## SiOCH model surface of methylated a-SiO2 (2.8 Si-CH3/nm², 1.4 OH/nm²), reaction Mo(PhEt)2 → Mo(PhEt)* + PhEt (Mo(PhEt)2 = bis(ethylbenzene)molybdenum), 1.45 nm² cell, gas at 10 Pa
transition-state theory on ωB97M-V//r2SCAN+rVV10 results
remark: r2SCAN+rVV10 missed its lab check on sticking probabilities; a higher saddle may lie on the way; a lower path may exist; an approximate top, which may be no true saddle; one patch of a glass that a learned potential made; the saddle covers only part of the step; the saddle may be that of another motion; the slab may have a lower form; with estimated vibrations
log10 of the site-normalized net reaction rate in s⁻¹ at 150 °C, with competing channels neglected: -24.4
log10 of the site-normalized net reaction rate in s⁻¹ at 250 °C, with competing channels neglected: -19.5
log10 of the site-normalized net reaction rate in s⁻¹ at 350 °C, with competing channels neglected: -16.1
log10 of the site-normalized net reaction rate in s⁻¹ at 450 °C, with competing channels neglected: -13.7